We ran DFT-r2SCAN on ordered Ba₀.₅Ca₀.₅Pt₂BiSb [P2₁/m, #11] (superlattice with a 2 + 2 repeat) and found that its density is 10.93 g/cm³, its mean distance to the nearest neighbour is 2.784 Å, its lattice constant a is 4.932 Å, its lattice constant b is 4.714 Å, its lattice constant c is 21.27 Å and its β of the conventional cell is 95.58 °.
As measured, CoSi (FeSi type, P213) has a density of 6.571 g/cm³ (X-ray). We ran DFT-PBEsol on CoSi [Pmmn, #59] and found that its density is 6.644 g/cm³, its mean distance to the nearest neighbour is 2.322 Å, its lattice constant a is 2.704 Å, its lattice constant b is 3.392 Å, its lattice constant c is 4.742 Å and its mean distance from Co to its 10 nearest neighbours is 2.473 Å.
When LaZnAlGaGe [P4mm, #99] (superlattice with a 1 + 1 repeat) is calculated with DFT-r2SCAN, the density is 6.207 g/cm³, the mean distance to the nearest neighbour is 2.657 Å, the lattice constant a is 4.343 Å, the lattice constant c is 10.60 Å, the mean distance from Al to its 8 nearest neighbours is 2.834 Å and the mean distance from Ga to its 8 nearest neighbours is 2.827 Å.
We ran DFT-PBEsol on GdZn₂Si₂ [I4/mmm, #139] and found that its density is 6.706 g/cm³, its mean distance to the nearest neighbour is 2.552 Å, its lattice constant a is 3.988 Å, its lattice constant c is 10.72 Å and its mean distance from Si to its 5 nearest neighbours is 2.468 Å.
When Ti₆GeSb [C2/m, #12] (superlattice with a 2 + 2 repeat) is calculated with DFT-r2SCAN, the density is 5.951 g/cm³, the mean distance to the nearest neighbour is 2.720 Å, the lattice constant a is 10.43 Å, the lattice constant b is 5.541 Å, the lattice constant c is 9.301 Å and the β of the conventional cell is 90.02 °.
When Pt₆AgAu [P4/mmm, #123] (superlattice with a 1 + 1 repeat) is calculated with DFT-r2SCAN, the density is 19.45 g/cm³, the mean distance to the nearest neighbour is 2.806 Å, the lattice constant a is 3.986 Å, the lattice constant c is 7.924 Å, the mean distance from Ag to its 12 nearest neighbours is 2.807 Å and the mean distance from Au to its 12 nearest neighbours is 2.819 Å.
When Cr₂Ru₅Rh₅ [Pmmm, #47] (superlattice with a 1 + 1 repeat) is calculated with DFT-r2SCAN, the density is 11.69 g/cm³, the mean distance to the nearest neighbour is 2.609 Å, the lattice constant a is 3.766 Å, the lattice constant b is 3.802 Å, the lattice constant c is 11.15 Å and the mean distance from Rh to its 12 nearest neighbours is 2.672 Å.
When K₂BiSbS₂Te₂ [Pm, #6] (superlattice with a 1 + 1 repeat) is calculated with DFT-PBEsol, the density is 4.970 g/cm³, the mean distance to the nearest neighbour is 2.932 Å, the lattice constant a is 7.413 Å, the lattice constant b is 4.270 Å, the lattice constant c is 8.089 Å and the β of the conventional cell is 108.1 °.
When Sc₂Ni₈ZnAu [P4̄m2, #115] (superlattice with a 2 + 2 repeat) is calculated with DFT-r2SCAN, the density is 8.972 g/cm³, the mean distance to the nearest neighbour is 2.494 Å, the lattice constant a is 4.754 Å, the lattice constant c is 13.46 Å, the mean distance from Zn to its 16 nearest neighbours is 2.808 Å and the mean distance from Au to its 16 nearest neighbours is 2.829 Å.
When Hf2Sn2S2Se5Te [P3m1] (4 + 4 superlattice) is calculated with r2SCAN+D3(BJ), the density is 6.385 g/cm³, the mean distance to the nearest neighbour is 2.664 Å, the lattice constant a is 3.772 Å, the lattice constant c is 49.85 Å, the mean distance from Sn to its 6 nearest neighbours is 2.699 Å and the mean distance from Hf to its 6 nearest neighbours is 2.665 Å.
When Cs₃Ag₂I [P4/mmm, #123] is calculated with DFT-r2SCAN, the density is 4.456 g/cm³, the mean distance to the nearest neighbour is 3.894 Å, the lattice constant a is 4.521 Å, the lattice constant c is 13.52 Å and the mean distance from Ag to its nearest neighbour is 3.844 Å.
When Ca₂Cu₃Ga [R3̄m, #166] is calculated with DFT-r2SCAN, the density is 5.313 g/cm³, the mean distance to the nearest neighbour is 2.800 Å, the lattice constant a is 5.343 Å, the lattice constant c is 12.91 Å and the mean distance from Cu to its 6 nearest neighbours is 2.664 Å.
We ran rev-vdW-DF2 on NbVTe₄ [P3̄m1, #164] (superlattice with a 4 + 4 repeat) and found that its density is 7.060 g/cm³, its mean distance to the nearest neighbour is 2.751 Å, its lattice constant a is 3.649 Å, its lattice constant c is 53.37 Å, its mean distance from Nb to its 6 nearest neighbours is 2.802 Å and its mean distance from V to its 6 nearest neighbours is 2.700 Å.
When Sc₂Fe₂CoAl [C2/m, #12] is calculated with DFT-PBEsol, the density is 5.621 g/cm³, the mean distance to the nearest neighbour is 2.586 Å, the lattice constant a is 8.566 Å, the lattice constant b is 4.918 Å, the lattice constant c is 4.902 Å and the β of the conventional cell is 124.6 °.
We ran DFT-r2SCAN on NbVC2 [Pmmm] (3 + 3 superlattice) and found that its density is 6.864 g/cm³, its mean distance to the nearest neighbour is 2.126 Å, its lattice constant a is 3.058 Å, its lattice constant b is 4.358 Å, its lattice constant c is 9.144 Å and its mean distance from Nb to its 6 nearest neighbours is 2.202 Å.
When Mo3Rh [Pm-3n] is calculated with DFT-r2SCAN, the density is 10.67 g/cm³, the mean distance to the nearest neighbour is 2.550 Å, the lattice constant a is 4.954 Å and the mean distance from Rh to its 12 nearest neighbours is 2.770 Å.
When NbCoNi₄ [F4̄3m, #216] is calculated with DFT-r2SCAN, the density is 9.101 g/cm³, the mean distance to the nearest neighbour is 2.443 Å, the lattice constant a is 6.559 Å and the mean distance from Co to its 16 nearest neighbours is 2.748 Å.
We ran DFT-r2SCAN on Ba₈PbGeP₂ [P4/mmm, #123] (superlattice with a 2 + 2 repeat) and found that its density is 4.746 g/cm³, its mean distance to the nearest neighbour is 3.405 Å, its lattice constant a is 5.632 Å, its lattice constant c is 31.77 Å, its mean distance from Ge to its 8 nearest neighbours is 3.451 Å and its mean distance from Pb to its 8 nearest neighbours is 3.567 Å.
When TaNbIr6 [P-3m1] (2 + 2 superlattice) is calculated with DFT-r2SCAN, the density is 19.91 g/cm³, the mean distance to the nearest neighbour is 2.739 Å, the lattice constant a is 5.551 Å, the lattice constant c is 8.920 Å, the mean distance from Nb to its 12 nearest neighbours is 2.768 Å and the mean distance from Ta to its 12 nearest neighbours is 2.768 Å.
We ran HSE06+D3 on ordered GaBiSe₀.₅S₀.₅ [Cm, #8] (superlattice with a 1 + 1 repeat) and found that its density is 6.457 g/cm³, its mean distance to the nearest neighbour is 2.504 Å, its lattice constant a is 12.38 Å, its lattice constant b is 3.935 Å, its lattice constant c is 7.559 Å and its β of the conventional cell is 110.9 °.
When CsAg₂IBrCl [Pmmn, #59] (superlattice with a 2 + 2 repeat) is calculated with DFT-r2SCAN, the density is 4.554 g/cm³, the mean distance to the nearest neighbour is 2.833 Å, the lattice constant a is 5.804 Å, the lattice constant b is 10.95 Å, the lattice constant c is 13.56 Å and the mean distance from Cl to its 2 nearest neighbours is 2.542 Å.
We ran DFT-r2SCAN on TaMoC₂ [P6̄m2, #187] (superlattice with a 3 + 3 repeat) and found that its density is 11.41 g/cm³, its mean distance to the nearest neighbour is 2.213 Å, its lattice constant a is 2.979 Å, its lattice constant c is 17.09 Å, its mean distance from Mo to its 6 nearest neighbours is 2.208 Å and its mean distance from Ta to its 6 nearest neighbours is 2.258 Å.
When VZnAl₂ [I4̄m2, #119] is calculated with DFT-r2SCAN, the density is 4.990 g/cm³, the mean distance to the nearest neighbour is 2.592 Å, the lattice constant a is 3.666 Å, the lattice constant c is 8.434 Å and the mean distance from Al to its 12 nearest neighbours is 2.726 Å.
When ScTiAu₂ [Pmm2, #25] (superlattice with a 3 + 3 repeat) is calculated with DFT-PBEsol, the density is 11.48 g/cm³, the mean distance to the nearest neighbour is 2.797 Å, the lattice constant a is 3.123 Å, the lattice constant b is 13.89 Å, the lattice constant c is 4.872 Å and the mean distance from Ti to its 12 nearest neighbours is 2.913 Å.
We ran DFT-r2SCAN on AlTe [P63/mmc] and found that its density is 5.109 g/cm³, its mean distance to the nearest neighbour is 2.916 Å, its lattice constant a is 4.097 Å, its lattice constant c is 13.83 Å and its mean distance from Al to its 6 nearest neighbours is 2.930 Å.
We ran DFT-r2SCAN on W6SnPb [Pm-3] (1 + 1 superlattice) and found that its density is 17.41 g/cm³, its mean distance to the nearest neighbour is 2.633 Å, its lattice constant a is 5.147 Å, its mean distance from Sn to its 12 nearest neighbours is 2.872 Å and its mean distance from Pb to its 12 nearest neighbours is 2.882 Å.
When LaCuAuGaGe [P4̄m2, #115] (superlattice with a 2 + 2 repeat) is calculated with DFT-r2SCAN, the density is 9.172 g/cm³, the mean distance to the nearest neighbour is 2.687 Å, the lattice constant a is 4.346 Å, the lattice constant c is 10.38 Å, the mean distance from Ge to its 5 nearest neighbours is 2.543 Å and the mean distance from Ga to its 5 nearest neighbours is 2.547 Å.
We ran DFT-r2SCAN on ZrTiTaVN₂ [Pma2, #28] (superlattice with a 2 + 2 repeat) and found that its density is 8.616 g/cm³, its mean distance to the nearest neighbour is 2.071 Å, its lattice constant a is 4.537 Å, its lattice constant b is 9.019 Å, its lattice constant c is 7.516 Å and its mean distance from Ti to its 5 nearest neighbours is 2.195 Å.
When ordered KZr₀.₅Ti₀.₅O₃ [Cm, #8] (superlattice with a 1 + 1 repeat) is calculated with DFT-HSE06, the density is 3.888 g/cm³, the mean distance to the nearest neighbour is 1.963 Å, the lattice constant a is 10.64 Å, the lattice constant b is 4.085 Å, the lattice constant c is 7.052 Å and the β of the conventional cell is 119.2 °.
We ran DFT-r2SCAN on Ir₄CoPtNi₂ [P4̄m2, #115] (superlattice with a 2 + 2 repeat) and found that its density is 18.25 g/cm³, its mean distance to the nearest neighbour is 2.606 Å, its lattice constant a is 3.711 Å, its lattice constant c is 15.06 Å, its mean distance from Co to its 12 nearest neighbours is 2.610 Å and its mean distance from Pt to its 12 nearest neighbours is 2.665 Å.
When SrYLuH₈ [Pmmm, #47] (superlattice with a 1 + 1 repeat) is calculated with DFT-r2SCAN, the density is 3.822 g/cm³, the mean distance to the nearest neighbour is 2.200 Å, the lattice constant a is 5.135 Å, the lattice constant b is 5.230 Å, the lattice constant c is 5.816 Å and the mean distance from Y to its 8 nearest neighbours is 2.222 Å.
When Mg4NiPdAl2 [P-6m2] (1 + 1 superlattice) is calculated with DFT-r2SCAN, the density is 3.789 g/cm³, the mean distance to the nearest neighbour is 2.644 Å, the lattice constant a is 4.330 Å, the lattice constant c is 8.537 Å, the mean distance from Pd to its 11 nearest neighbours is 2.790 Å and the mean distance from Ni to its 11 nearest neighbours is 2.750 Å.